First-principles data

rutile TiO₂ with 2 Sc_Ti and 1 V_O per 8-f.u. cell, (101) film commensurately strained to a IrO₂ substrate, minimum-energy configuration among those examined, P1, ideal rutile crystal axes, single domain, 0 K, all strains held constant by r2SCAN+rVV10 with PBEsol's Born charges and ε∞ (remark: this method missed its lab check; undoped rutile TiO2 comes out much too soft) -> lowest principal static k-value 22.2, second-largest eigenvalue of the total (electronic + ionic) dielectric tensor 38.9, maximum static dielectric eigenvalue ε_max 49.5